First-principles data

According to DFT (r2SCAN), wurtzite ZnS with Mg on 50% of the cation sites (stress-free, one quasi-random Zn24Mg24S48 cell) (remark: not checked against measurements) has an open-circuit longitudinal sound velocity along the c axis of 6.23 km/s.
At the hybrid DFT (HSE06) level, Ga on As's site next to Ga on As's site in zinc-blende GaAs (space group F-43m) (charge 0, spin 1, about Cs symmetry, nucleus: As with 4 Ga at 2.44 to 2.46 Å, 4.11 Å from the atom with the most spin, mean of 2 alike) (remark: the ground state is unsure; the isotropic part lacks core polarization; in a test radical the isotropic part was over 25% off the all-electron value) shows a smallest-magnitude principal value of the ⁷⁵As hyperfine tensor of 6.76 MHz, an arsenic-75 hyperfine tensor eigenvalue with the middle absolute value of 8.30 MHz and a largest-magnitude principal value of the ⁷⁵As hyperfine tensor of 29.8 MHz.
At the RPBE on r2SCAN geometries level, an P atom occupying an W site in amorphous Ta40W35Si25 (mean over sites) (remark: not checked against measurements; a learned potential made the glass; only 1 site gave a value; sites were chosen for an easy hop of the host's atom) shows an impurity–vacancy binding energy with a neighboring V_W (positive values mean attraction) of 0.52 eV and a ΔE_a vs W self-diffusion, vacancy hop (barrier difference − binding) of -1.66 eV.
According to r2SCAN+rVV10, a single Ag adatom on bare MgO(100) has a nearest-neighbour distance to O at the preferred adsorption site of 2.31 Å, a h_ad at the global-minimum site (zero at the clean surface's outermost atom) of 2.33 Å, a Bader charge at the lowest-energy site of -0.14 e and an unsigned Hirshfeld spin moment of the adatom in its ground-state adsorption site of 0.73 μ_B.
At the PBE0-D3(BJ)//ωB97X-D3(BJ) level, the gas-phase protolysis Mo(N(CH3)2)4 + CH3CH(CH3)OH → Mo(CH3CH(CH3)O)(N(CH3)2)3 + HN(CH3)2 (remark: the same calculation in ωB97M-V missed its lab check on activation energies) shows an activation enthalpy at 298 K relative to the separated reactants on the singlet surface of 10.5 kJ mol⁻¹.
At the hybrid DFT (HSE06) level, the F–In complex (F_O–In_Sn) in tetragonal rutile SnO2 (charge +1, spin 1/2, about Cs symmetry, nucleus: In with 5 O at 2.06 to 2.29 Å and 1 F at 2.32 Å, part of the defect, 2.29 Å from the atom with the most spin) shows a quadrupolar coupling constant C_Q of ¹¹⁵In of 264 MHz, a quadrupolar asymmetry parameter η_Q of 0.06, an integrated spin magnetization in the atom's Voronoi volume of -0.005 electrons, a s-projected spin magnetization within the atom's PAW sphere of -0.002 electrons, a p-projected spin magnetization within the atom's PAW sphere of -0.004 electrons and an integrated d spin density inside the atomic PAW sphere of -0.001 electrons.
At the r2SCAN+rVV10 on rescaled rev-vdW-DF2 geometries level, fluorine incorporated substitutionally at one lattice site 5.2 Å into ferromagnetic nickel from its (100) surface (remark: the same calculation in rev-vdW-DF2 missed its lab check on pure metals) shows a substitution energy with F referenced to HF(g) − ½ H2(g) and Ni to ferromagnetic bulk Ni of 2.96 eV.
At the rev-vdW-DF2 level, the band of the O-H stretch of OH bonded to two La (one mode per cell) at the reacting site after the step O-H* + MoO2Cl2 → O-MoO2Cl* + HCl on hydroxylated hexagonal La2O3(0001) surface with 10.0 OH/nm² (1.2 nm² cell) (remark: such values missed their lab check in r2SCAN+rVV10; one of several forms of this termination; the product may have lower forms) shows a vibrational frequency in the harmonic approximation of 3683 1/cm.
According to B3LYP-D4/C-PCM, the intermediate in the aqueous oxidation of the Si-Si bond of Si(OH)3-Si(OH)3 (a cluster model of silicon) by H2O2 (3 further explicit waters, etchant at 1 mol/L, multistep oxidation; at this point: adduct) has an internuclear distance of the scissile Si–Si bond to the leaving group of 2.351 Å.
According to r2SCAN+rVV10, a shorted capacitor of polar (Pca21) ZrO2 (001) between W(110) electrodes (8 cation planes thick, bcc W strained to fit the film, abrupt single-domain model, polarization counted from cubic fluorite, with 1 O removed for each outermost cation at its top interface, polarized toward the top interface, at the interface that the polarization points toward) (remark: not checked against measurements; the film reconstructed here) has an areal density of Zr(film)–W(electrode) contacts of 32.5 per nm², a shortest distance from a film zirconium atom to an electrode tungsten atom of 2.67 Å and a ⟨d⟩ of Zr(film)–W(electrode) contacts of 3.26 Å.
According to DFT (r2SCAN), one impact of a neutral 25 eV Ar atom on β-Si3N4(0001) with 6.0 NH2/nm² and 6.0 NH/nm² after substituting Cl for 4.0 NH2/nm² (incident along the normal, on a line that passes 1.45 Å from Cl 0.3 Å above the top and 1.65 Å from H 0.8 Å below the top, slab at 0 K, at the moment of the greatest force on the projectile) (remark: not checked against measurements; one trajectory, not a mean) has a potential energy V (zero for the slab at rest with the projectile far away) of 9.29 eV.
According to optB88-vdW//rev-vdW-DF2, CH3CHOH on CO-precovered Ru(0001) (9.8 CO/nm²) (1.02 nm² cell) (remark: the same calculation in rev-vdW-DF2 missed its lab check on clean surfaces; includes a transfer of charge that depends on the cell, and is probably overstated) has a formation energy referenced to gas-phase CH4, H2O and H2 of 1.25 eV.
According to rev-vdW-DF2, Ir(acac)(CO)2* → Ir(acac)(CO)* + CO* on Ir(111) with 11.2 Al per nm² preadsorbed (1.61 nm² cell, acac: acetylacetonate) (remark: this method missed its lab check on clean surfaces' barriers; the surface itself rearranges; a bond is so stretched that an adsorbate may be little more than its pieces; the layer rearranges into a higher form than its reference, and a lower one may exist; it may split as it lands; the search may have missed a lower arrangement of the layer; a lower path, on which other bonds change too, may exist; DFT didn't follow the whole path) has an E_a from the adsorbed reactant of 0.67 eV.
At the HSE06 on r2SCAN geometries level, an In atom (bonded to 6 O; 3.64 Å from the defect) at interstitial H (charge -1; as H on metal; nearest metals In at 1.8 Å, Ga at 2.9 Å, Ga at 3.0 Å, Ga at 3.2 Å and Ga at 3.3 Å) in amorphous In-Ga oxide (In:Ga = 1:1) (remark: such values missed their lab check, which had only other elements; a learned potential made the glass; usually not the lowest form at this charge) shows a C_Q(¹¹⁵In) of 191 MHz.
At the HSE06 on r2SCAN geometries level, an O atom (bonded to 2 Ga and 1 Zn; 2.72 Å from the defect) at interstitial H (charge -1; as a hydroxyl; nearest metals Zn at 2.4 Å, Ga at 2.4 Å, Ga at 2.6 Å, Ga at 2.8 Å and Zn at 3.1 Å) in In-Ga-Zn oxide (amorphous, 1:3:6 metal atomic ratio) (remark: such values missed their lab check; a learned potential made the glass; metals trap two of the electrons, and in HSE06 such forms are almost never as stable as charge +1) shows a C_Q(¹⁷O) of 5.14 MHz.
According to PBEsol ΔSCF on r2SCAN geometries, a Zr atom (bonded to 7 O at 2.02 to 2.41 Å; 4.0 Å from the defect's centre; 2.7 Å into the orthorhombic Hf0.5Zr0.5O2 from the electrode's outer plane that the polarization points towards) at Cl on O's site (1.6 Å into the orthorhombic Hf0.5Zr0.5O2 from the electrode's outer plane that the polarization points towards) in a stack of TiN(111)/Hf0.5Zr0.5O2/TiN(111) heterostructure with an orthorhombic Hf0.5Zr0.5O2 layer (remark: atoms' shifts narrowly missed their lab check; one small model of the interface; includes a wider rearrangement of the stack; atoms move off their sites; the stack's own moments are left out; without the defect, a final state screened by an electron from the metal, up to 1 eV under the poorly screened one; a final state screened by an electron from the metal, up to 1 eV under the poorly screened one) has an E_B(Zr 3d, with defect) − E_B(Zr 3d, same atom without defect) of -0.03 eV, a Zr 3d core-level shift in the initial-state approximation, with respect to the same atom in the absence of the defect of -0.05 eV and a screening part of the defect-induced Zr 3d core-level shift (same atom, with vs. without the defect) of 0.02 eV.